First-principles data

compound, space group, case, theory, result
reaction CNC(CH3)NCHO* + O* → CNC(CH3)NCO* + OH* on the Ir(111) surface, -, -, rev-vdW-DF2, "breaking C-H bond distance at the TS 1.56 angstrom; d(H–O) at the transition state for the incipient bond 1.06 angstrom; imaginary frequency of the transition state (magnitude, rigid slab) 533 cm^-1; net charge on the adsorbate at the saddle point (Bader partitioning) -0.96 e; zero-point energy contribution to the forward activation barrier -0.19 eV"
2H-WSe2, P63/mmc, "O on Se's site, 2H polytype, at the measured lattice, charge 0, C3v symmetry, local vibrational mode: the 2nd highest of 3, 2-fold degenerate", RPBE, harmonic wavenumber 470 cm^-1